First-principles data

(2×1)-reconstructed silicon (100) surface with one fluorine atom bonded to each dimer atom, one impact of a neutral 15 eV Ar atom, incident along the normal, on a line that passes 1.31 Å from Si 2.5 Å below the top and 0.63 Å from Si 3.9 Å below the top, slab at 0 K, depths below the host's highest atom, negative above it by r²SCAN molecular dynamics (remark: one trajectory, not a mean) → ΔE_pot at 1.3 fs -0.02 eV, ΔE_pot at 8.9 fs 0.07 eV, ΔE_pot at 16.6 fs 0.46 eV, ΔE_pot at 24.4 fs 1.12 eV, ΔE_pot at 32.5 fs 1.07 eV, ΔE_pot at 40.5 fs 0.95 eV
conversion of [Cu(NH₃)₂(H₂O)₄]²⁺ to [Cu(NH₃)₃(H₂O)₂]²⁺ in water with uptake of one NH₃ and loss of 2 H₂O by ωB97M-V/SMD//B3LYP-D4 with no outer waters (remark: this method missed its lab check; the method's mean absolute error on like measurements is 8.1 log units) → base-10 logarithm of the binding constant K at 25 °C 5.7, ΔrG° at 25 °C -32.4 kJ/mol
a single Ru adatom on two layers of pseudomorphic Ag on W(110) by RPBE (remark: the same calculation in r2SCAN+rVV10 missed its lab check on metal adatoms; a lower site may have been missed; the adatom is partly embedded, or the surface buckles under it; probably depends on the cell's size; the added element's arrangement is assumed) → energy of adsorption from the free atom (negative for stable adsorption) -2.247 eV
a-SiO₂ with a surface OH coverage of 4.1 per nm², reaction O-H* + Mo(PhEt)2 → O-Mo(PhEt)(PhEt·H)* (Mo(PhEt)2 = bis(ethylbenzene)molybdenum) at a full inhibitor layer of bis(dimethylamino)dimethylsilane (bound by SiMe2(NMe2)2 + H* → SiC4H12N* + C2H7N; 2.1 per nm²), less one molecule per cell,, A = 1.45 nm² per cell by r²SCAN+rVV10 (remark: not checked against measurements; a lower path may exist; a spectator ligand has slipped on or left its metal; an unconfirmed saddle; one patch of a glass that a learned potential made; the reference layer relaxed to a lower form; the slab has a lower form) → ETS relative to the separated reactants 1.62 eV, activation barrier relative to the adsorbed state 2.54 eV, TS energy on the inhibited surface relative to that on the uninhibited surface, each at its best site 1.72 eV
monoclinic hafnium(IV) oxide [P2₁/c], Oᵢ–Si_Hf center, charge -1, spin 1/2, about C1 symmetry, nucleus: O with 1 Si at 1.63 Å and 1 Hf at 2.23 Å, part of the defect, 1.98 Å from the atom with the most spin by HSE (remark: this charge is never the stable one) → ¹⁷O HFC principal value Aii (lowest in magnitude) -12.5 MHz, intermediate-magnitude principal value of the ¹⁷O hyperfine tensor -14.4 MHz, ¹⁷O principal hyperfine coupling constant (largest in magnitude) -250 MHz, core spin-polarisation contribution to A_iso(¹⁷O) 66.8 MHz
gaseous SO2(OH)⁺, cation of: hydroxodioxosulfur by ωB97M-V//ωB97X-D3(BJ) → spin multiplicity of the lowest electronic state 1
anatase TiO2 with 4 interstitial H and 1 Ti vacancy in 8 formula units, stress-free P1 structure, lowest-energy arrangement identified by r²SCAN+rVV10 (remark: not checked against measurements) → average Ti bond length 1.935 Å, effective coordination number of Ti 5.6, average H bond length 0.983 Å, effective coordination number of H 1
low-density amorphous InGaZnO₄ (5.24 g/cm³), O vacancy (charge +1; the missing O was bonded to 1 In and 2 Zn; nearest metals Zn at 2.1 Å, Zn at 2.2 Å, In at 2.2 Å, Zn at 3.5 Å and In at 5.0 Å) by r²SCAN (remark: not checked against measurements; a learned potential made the glass; this form is never the stable one in HSE06) → rms width of the whole ESR spectrum from In, Ga and H hyperfine coupling 400.0 mT, standard deviation of the full EPR spectrum due to In, Ga and H hyperfine splittings excluding the largest-contributing nucleus 37.5 mT, spin participation ratio (as a fraction of a cell of about 170 atoms) 0.045
gas-phase dissociative ionization e⁻ + AlMeI → AlI⁺ + CH3 + 2 e⁻ by PBE0-D3(BJ)//ωB97X-D3(BJ) (remark: not checked against measurements) → thermodynamic threshold (T = 0 K) 10.25 eV
hydrogenated amorphous silicon carbon nitride (SiCN:H) with 39 at.% H (model composition Si₃₆N₂₂C₂₈H₅₄), reaction Si-N + H2 → Si-H + H-N of one molecule with one Si-N bond, at one 1.78 Å bond picked as typical, with the attacked Si bonded to 3 N and 1 C, and the leaving N to 3 Si at angles of 120° and 125° to the bond, in the product by r²SCAN+rVV10 (remark: the glass is a bond-switching model) → QTAIM charge of the attacked Si center 2.91 e, leaving N Bader charge -2.05 e, Bader charge on the attacking H atom of the molecule -0.68 e, net Bader charge on the transferring H 0.47 e
cubic zirconium(III) nitride, v_N–C_N center, in the most stable geometry along its diffusion pathway by RPBE (remark: a rival form or path lies close; not checked against measurements) → P_min, lowest principal value of the elastic dipole tensor Pij (P > 0 for expansion) 3.4 eV, intermediate eigenvalue of the elastic dipole tensor (positive for lattice expansion) 3.4 eV, P1 (elastic dipole principal values ordered P1 ≥ P2 ≥ P3, positive for dilatation of the crystal) 3.5 eV
α-Al2O3 [R-3c], Ir on Al's site, net spin 0 μB at charge 0 and 1 μB at charge -1 by HISS (remark: such values missed their lab check) → full width at half maximum of the emission band at 0 K for hole capture at charge -1 0.84 eV
SiF₃-NH₂ + H2O reaction in aqueous solution (Si–N cleavage, silicon nitride cluster model), associative pathway in pure water, 3 extra explicit H2O by DLPNO-CCSD(T)/CBS//B3LYP-D4 plus ωB97M-V/SMD solvation (remark: this method missed its lab check; ωB97M-V's Si-N barriers are far below those from measured etch rates) → largest free energy barrier at 25 °C measured from the reactants or any preceding on- or off-pathway minimum 35.9 kJ/mol, log₁₀(k_TST/s⁻¹) per bond (pure H₂O, 25 °C) 6.5
gas-phase reaction AlH2(CH3) → Al(CH3) + H2 by transition-state theory on PBE0-D3(BJ) with Lindemann falloff (remark: the same calculation in ωB97M-V missed its lab check on main-group rates) → common logarithm of the gas-phase rate coefficient in s⁻¹ at 300 °C, N₂ pressure 100 Pa -11.6
MeCpH adsorbed on Rh(111), MeCpH: 1-methylcyclopentadiene by detailed balance with unit sticking on r²SCAN+rVV10//rev-vdW-DF2 (remark: the same calculation in rev-vdW-DF2 missed its lab check on binding energies; the slab's lower magnetic state isn't used) → log₁₀ of the desorption rate coefficient in s⁻¹ at 200 °C -10.7, log₁₀ of the desorption rate coefficient in s⁻¹ at 300 °C -5.6, log₁₀ of the desorption rate coefficient in s⁻¹ at 400 °C -2.0
amorphous In-Ga-Zn oxide (In:Ga:Zn = 1:3:2), In atom (neighbours O at 2.03, 2.03, 2.04 and 2.09 Å; nearest metal Zn at 2.91 Å; 4.6 Å from the defect) at an O vacancy (charge +1; the missing O was bonded to 2 Ga and 1 Zn; nearest metals Ga at 1.9 Å, Ga at 1.9 Å, Zn at 2.8 Å, Ga at 3.2 Å and Ga at 3.3 Å) by HSE06 on r²SCAN geometries (remark: not checked against measurements; a learned potential made the glass; this method's Ga and In couplings were 30 to 70% too small in two measured radicals; the isotropic part lacks core polarization; this form is never the stable one in HSE06) → ¹¹⁵In hyperfine tensor average (Axx + Ayy + Azz)/3 40.3 MHz, A_min(¹¹⁵In) (hyperfine principal value of smallest magnitude) 35.9 MHz, middle eigenvalue of the In-115 hyperfine matrix (ordered by magnitude) 36.1 MHz, principal value of A(¹¹⁵In) with the largest magnitude 48.8 MHz